am-InGaZnO4, 96 O atoms, defect-free, quenched sample 6 by r²SCAN (remark: not checked against measurements; a learned potential made the glass) -> avg. O 1s ΔBE vs. overall mean (initial state, 14 sites bonded to 2 In + 1 Ga + 1 Zn) 0.09 eV, mean O 1s core-level binding-energy shift in the initial-state approximation for the 4 sites coordinated by 2 In and 1 Zn, referenced to the mean of all O sites -0.36 eV, O 1s XPS binding energy shift from the all-O average (initial-state approximation, mean of the 3 sites coordinated to 3 In) -0.24 eV, mean O 1s core-level binding-energy shift in the initial-state approximation for the 5 sites coordinated by 3 In and 1 Ga, referenced to the mean of all O sites 0.05 eV, mean O 1s core-level binding-energy shift in the initial-state approximation for the 3 sites coordinated by 3 In and 1 Zn, referenced to the mean of all O sites 0.03 eV, mean O 1s core-level binding-energy shift in the initial-state approximation for the 7 sites coordinated by 1 In and 2 Ga, referenced to the mean of all O sites -0.13 eV
amorphous oxide of In and Zn in the atomic ratio 1:3, 12 O atoms (those within 4 Å of the defect) at an O vacancy (charge 0; the missing O was bonded to 4 Zn; nearest metals Zn at 1.5 Å, Zn at 1.9 Å, Zn at 2.2 Å, Zn at 2.3 Å and Zn at 3.3 Å) by r²SCAN (remark: not checked against measurements; a learned potential made the glass; includes a lasting rearrangement of the glass) -> initial-state contribution to the mean oxygen 1s binding-energy shift from the same atoms in the absence of the defect 0.01 eV
GeO2 layer on the (110) surface of germanium, model's 70 O atoms bonded to two Ge in the amorphous GeO2 in a stack by PBEsol on HSE06 geometries (remark: atoms' shifts narrowly missed their lab check; one small model of the interface) -> mean initial-state O 1s binding energy shift relative to the average in the amorphous GeO2 interior 0.01 eV, lower end of the range of initial-state O 1s binding energy shifts from the average line inside the amorphous GeO2 -0.24 eV, maximum initial-state O 1s core-level shift relative to the mean line inside the amorphous GeO2 0.33 eV
amorphous In-Ga-Zn-O (In:Ga:Zn = 2:1:1), 11 O atoms (those within 4 Å of the defect) at an O vacancy (charge +2; the missing O was bonded to 3 In and 1 Zn; nearest metals In at 2.4 Å, Zn at 2.5 Å, In at 2.6 Å, In at 2.6 Å and In at 3.4 Å) by r²SCAN (remark: not checked against measurements; a learned potential made the glass; without the cell's charged background, about 0.2 eV higher per unit of positive charge) -> initial-state contribution to the mean oxygen 1s binding-energy shift from the same atoms in the absence of the defect 0.13 eV
a-HfO2-coated a-InGa3Zn2O8, model's 9 O atoms bonded to two Ga and one In in the amorphous InGa3Zn2O8 in a stack by PBEsol on HSE06 geometries (remark: atoms' shifts narrowly missed their lab check; one small model of the interface) -> mean initial-state O 1s binding energy shift relative to the average in the amorphous InGa3Zn2O8 interior -0.09 eV, lower end of the range of initial-state O 1s binding energy shifts from the average line inside the amorphous InGa3Zn2O8 -0.84 eV, maximum initial-state O 1s core-level shift relative to the mean line inside the amorphous InGa3Zn2O8 0.69 eV
amorphous In-Ga-Zn-O (In:Ga:Zn = 1:2:1), 14 O atoms (those within 4 Å of the defect) at an O vacancy holding one H (charge -1; as H on metal; the missing O was bonded to 1 In, 1 Ga and 1 Zn; nearest metals In at 2.0 Å, Zn at 2.1 Å, Ga at 2.6 Å, Ga at 3.2 Å and Zn at 3.5 Å) by r²SCAN (remark: not checked against measurements; a learned potential made the glass; metals trap two of the electrons, and in HSE06 such forms are almost never as stable as charge +1; includes a lasting rearrangement of the glass; without the cell's charged background, about 0.2 eV higher per unit of positive charge) -> initial-state contribution to the mean oxygen 1s binding-energy shift from the same atoms in the absence of the defect -0.01 eV
amorphous In-Ga-Zn-O (In:Ga:Zn = 3:1:2), 12 O atoms (those within 4 Å of the defect) at an O vacancy (charge +2; the missing O was bonded to 2 In and 2 Zn; nearest metals Zn at 2.1 Å, In at 2.4 Å, In at 2.5 Å, Zn at 2.5 Å and In at 3.2 Å) by r²SCAN (remark: not checked against measurements; a learned potential made the glass; without the cell's charged background, about 0.2 eV higher per unit of positive charge) -> initial-state contribution to the mean oxygen 1s binding-energy shift from the same atoms in the absence of the defect 0.24 eV
amorphous oxide of In and Ga in the atomic ratio 1:1, 11 O atoms (those within 4 Å of the defect) at an O vacancy (charge 0; the missing O was bonded to 3 In and 1 Ga; nearest metals Ga at 1.7 Å, In at 2.0 Å, In at 2.5 Å, In at 2.7 Å and In at 3.2 Å) by r²SCAN (remark: not checked against measurements; a learned potential made the glass; it may ionize in a larger cell) -> initial-state contribution to the mean oxygen 1s binding-energy shift from the same atoms in the absence of the defect 0.06 eV
HfO2/N-incorporated SiO2 on (001) silicon, model's 21 O atoms bonded to two Si in the amorphous SiO2 on the channel's upper face in a stack by PBEsol on HSE06 geometries (remark: atoms' shifts narrowly missed their lab check; one small model of the interface) -> average initial-state O 1s core-level shift relative to the mean binding energy inside the amorphous SiO2 on the top surface of the channel 0.01 eV, minimum initial-state O 1s core-level shift relative to the mean binding energy inside the amorphous SiO2 on the top surface of the channel -0.42 eV, highest O 1s binding-energy shift in the initial-state approximation, referenced to the average inside the amorphous SiO2 on top of the channel 0.36 eV
amorphous In-Ga-Zn oxide (In:Ga:Zn = 3:2:1), 11 O atoms (those within 4 Å of the defect) at an O vacancy (charge 0; the missing O was bonded to 3 In and 1 Ga; nearest metals Ga at 1.4 Å, In at 1.8 Å, In at 2.3 Å, In at 2.9 Å and Ga at 3.7 Å) by r²SCAN (remark: not checked against measurements; a learned potential made the glass; the structure isn't a minimum in HSE06) -> initial-state contribution to the mean oxygen 1s binding-energy shift from the same atoms in the absence of the defect -0.08 eV
amorphous In-Ga-Zn-O (In:Ga:Zn = 1:3:6), 84 O atoms, defect-free, quenched sample 2 by r²SCAN (remark: not checked against measurements; a learned potential made the glass) -> mean O 1s core-level binding-energy shift in the initial-state approximation for the 5 sites coordinated by 2 Ga and 1 Zn, referenced to the mean of all O sites 0.10 eV, mean O 1s core-level binding-energy shift in the initial-state approximation for the 6 sites coordinated by 2 Ga and 2 Zn, referenced to the mean of all O sites 0.28 eV, mean O 1s core-level binding-energy shift in the initial-state approximation for the 12 sites coordinated by 1 Ga and 2 Zn, referenced to the mean of all O sites -0.33 eV, mean O 1s core-level binding-energy shift in the initial-state approximation for the 19 sites coordinated by 1 Ga and 3 Zn, referenced to the mean of all O sites 0.13 eV, mean O 1s core-level binding-energy shift in the initial-state approximation for the 3 sites coordinated by 2 In and 2 Zn, referenced to the mean of all O sites 0.11 eV, avg. O 1s ΔBE vs. overall mean (initial state, 6 sites bonded to 1 In + 1 Ga + 1 Zn) -0.28 eV
amorphous In-Ga-Zn-O (In:Ga:Zn = 1:4:1), 12 non-hydroxyl O atoms (those within 4 Å of the defect) at interstitial H (charge +1; as a hydroxyl; nearest metals Ga at 2.3 Å, Zn at 2.5 Å, Ga at 2.5 Å, Ga at 2.5 Å and Zn at 2.8 Å) by r²SCAN (remark: not checked against measurements; a learned potential made the glass; without the cell's charged background, about 0.2 eV higher per unit of positive charge) -> initial-state contribution to the mean oxygen 1s binding-energy shift from the same atoms in the absence of the defect 0.10 eV